Q: What does r²SCAN+rVV10 give for C9H14AgN3O5 in P-1?
A: The per-atom electron population of the occupied N(2p) states is 3.3, the mean energy of the filled nitrogen 2p states measured from the valence band edge is -6.47 eV, the per-atom electron population of the occupied H(1s) states is 0.6 and the mean energy of the filled hydrogen 1s states measured from the valence band edge is -6.57 eV.

Task: estimate the r2SCAN result for the Hf-Pd-Zn compound Hf3Pd2Zn in P4mm.
Answer: shear modulus μ 50.9 GPa, tensile modulus 137 GPa, Poisson's ratio σ 0.34, ρ_calc 12.5 g/cm3, K 144 GPa and universal anisotropy 0.92

Q: What does r2SCAN give for magnesium gallium vanadium oxide (Mg2GaVO6) in R3?
A: The energy separation ΔE to the next valence band is 0.00 eV.

Task: estimate the r²SCAN+rVV10 result for CdZnTeSe in Cc.
Answer: average partial charge on cadmium by Bader partitioning 0.70 e, average partial charge on zinc by Bader partitioning 0.72 e, average partial charge on tellurium by Bader partitioning -0.61 e and average partial charge on selenium by Bader partitioning -0.81 e